DFT results

Compound	Symmetry	Case	Theory	Remark	Result
Ti2Ge	P4/nmm	-	DFT (r2SCAN)	-	mean atomic volume 16.3 Å³/atom
In$_{20}$Sn$_3$N$_{24}$	P31m	-	DFT (r2SCAN)	-	ρ 6.68 g cm⁻³; signed distance to the hull of all other phases (positive above) 64 meV atom⁻¹; atomization energy per atom 3.70 eV atom⁻¹
YSiTe3	P-1	-	DFT (r2SCAN)	-	r2SCAN high-frequency relative permittivity 7.40
Sc$_2$HfC$_2$	P-3m1	-	DFT (r2SCAN)	-	shear modulus 69 GPa; Young modulus 171 GPa
TlDy$_4$In$_3$Se$_8$	R-3m	-	r2SCAN+rVV10	4f moments left out	magnetization M 0.00 Bohr magnetons per atom
Cu$_2$HfTe$_4$	R-3m	-	r2SCAN+rVV10	-	mean atomic volume 27.0 Å³/atom
TlHfO(AsO4)	Pna21	-	DFT (r2SCAN)	-	mean atomic volume 16.5 Å³/atom
Sr7Cu24PdO32	Cmm2	-	r2SCAN+U	-	site magnetic moment (max.) 0.64 Bohr magnetons; saturation magnetic polarisation J$_s$ 0.00 T
Os$_2$Al$_2$Si	P4/mmm	-	DFT (r2SCAN)	-	magnetization M 0.00 Bohr magnetons per atom
K$_3$Ag$_3$Bi$_2$	R-3m	(0001)-oriented surface	DFT (r2SCAN)	-	E$_{surf}$ 0.21 J/m²
ZnVO$_3$F	Pca2$_1$	-	hybrid DFT (HSE06)	-	calculated minimum direct band gap 3.68 eV
Zr32BC24N7	P4/mmm	-	DFT (PBEsol)	-	formation energy -1.16 eV atom⁻¹